methylated amorphous SiO2 (a model of SiOCH), with 2.8 Si-CH3 and 1.4 OH per nm², MoOCl4 adsorbed, 1.45 nm² cell by optB88-vdW//r2SCAN+rVV10 (remark: not checked against measurements; one patch of a glass that a learned potential made; the slab may have a lower form) => ΔE_ads for the molecularly adsorbed state (negative = stable) -0.87 eV
amorphous Si3N4 with surface densities of 4.3 NH2 and 4.3 NH per nm², tricarbonyl(trimethylenemethane)ruthenium adsorbed on a full inhibitor layer of benzoic acid (bound by PhCOOH + NH2* → C7H5O2* + NH3; 4.3 per nm²), supercell area of 1.16 nm² by rev-vdW-DF2//r2SCAN+rVV10 (remark: not checked against measurements; one patch of a glass that a learned potential made; the slab has a lower form) => ΔE_ads for the molecularly adsorbed state (negative = stable) -0.45 eV
bare Ru(0001), MoCl5 adsorbed on a full inhibitor layer of 3-hexyne (bound by hexyne → C6H9* + ½ H2; 3.2 per nm²), 1.57 nm² cell by rev-vdW-DF2//r2SCAN+rVV10 (remark: not checked against measurements; the adsorbed precursor is ionized, so this holds only at about one per cell) => ΔE_ads for the molecularly adsorbed state (negative = stable) -1.28 eV